{"formula": "Y₃RhPd₂InSn₂", "sg": "Amm2", "case": "(010) face, 19.9 Å thick", "xc": "hybrid DFT (HSE06)", "remark": "doubtful: it includes the strain energy of another functional's geometry", "surface energy [J/m^2]": 1.32}
{"formula": "CsMo3S3", "sg": "P63/m", "case": "(0001) surface, 6.6 Å film", "xc": "r²SCAN+rVV10", "surface energy [J/m^2]": 1.10}
{"formula": "In₃NSb₂", "sg": "I4̄m2", "case": "(100) face, 4.2 Å thick", "xc": "PET-OMat-S (machine-learned potential)", "surface energy [J/m^2]": 0.23}
{"formula": "kotulskite (PdTe)", "sg": "P6₃/mmc", "case": "(101̄0) face, 10.8 Å thick", "xc": "hybrid DFT (HSE06)", "remark": "doubtful: it includes the strain energy of another functional's geometry", "surface energy [J/m^2]": 0.40}
{"formula": "MoIr₄Cu₃Al₄", "sg": "C2", "case": "(100) face, 12.2 Å thick", "xc": "hybrid DFT (HSE06)", "remark": "doubtful: it includes the strain energy of another functional's geometry", "surface energy [J/m^2]": 2.22}
{"formula": "Y₃Sc₂", "sg": "R3̄m", "case": "(112̄0) face, 6.8 Å thick", "xc": "HSEsol", "remark": "doubtful: it includes the strain energy of another functional's geometry", "surface energy [J/m^2]": 1.21}
{"formula": "Zr₈N₃O₂", "sg": "C2/m", "case": "(110) face, 16.5 Å thick", "xc": "WC", "remark": "doubtful: it includes the strain energy of another functional's geometry", "surface energy [J/m^2]": 2.09}
{"formula": "PtCu₂Al", "sg": "F4̄3m", "case": "(110) face, 6.3 Å thick", "xc": "WC", "remark": "doubtful: it includes the strain energy of another functional's geometry", "surface energy [J/m^2]": 1.81}
{"formula": "KLiS", "sg": "P4/nmm", "case": "(100) face, 12.8 Å thick", "xc": "DFT-PBEsol", "surface energy [J/m^2]": 0.47}
{"formula": "KInO2", "sg": "P63/mmc", "case": "(11-20) surface, 5.0 Å film", "xc": "HISS", "remark": "doubtful: it includes the strain energy of another functional's geometry", "surface energy [J/m^2]": 0.97}
{"formula": "Sr₈Ca", "sg": "I4/mmm", "case": "(100) face, 12.4 Å thick", "xc": "DFT-PBEsol", "surface energy [J/m^2]": 0.47}
{"formula": "Co₂Pt₂Ni₅", "sg": "C2/m", "case": "(001) face, 10.8 Å thick", "xc": "EAM (force field)", "surface energy [J/m^2]": 2.47}